{"formula": "α-cristobalite SiO2(101) with a surface F concentration of 4.9 × 10¹⁴ atoms/cm²", "case": "etch step (*O)SiF3 + FNO(g) → *ONO + SiF4(g) (FNO breaking the last Si-O back bond; once the site has reacted with 2 HF), 1.63 nm² supercell", "xc": "r2SCAN+rVV10", "slab valence band maximum (VBM) including surface states, relative to vacuum, before reaction [eV]": -9.17, "pre-reaction lowest unoccupied energy level of the slab with respect to vacuum [eV]": -2.26, "E_HOMO of the reacted slab (E_vac = 0, any gas product removed) [eV]": -8.68, "E_LUMO of the reacted slab (E_vac = 0, any gas product removed) [eV]": -5.28}